First-principles data

elementary step TiNCl2* → TiCl2* + N* over the TiN(100) facet terminated by both nitrogen and titanium; optB88-vdW//rev-vdW-DF2 (remark: this method puts whole depositions too far uphill); ΔE_rxn (species adsorbed separately): 2.76 eV
the reaction SiCl2OC(CH3)(CHC(CH3)(O))* → acac* + SiCl2* on Si-terminated IrSi(011) (axes b < a < c), acac: acetylacetonate; RPBE//rev-vdW-DF2 (remark: not checked against measurements); ΔE_rxn (species adsorbed separately): -0.03 eV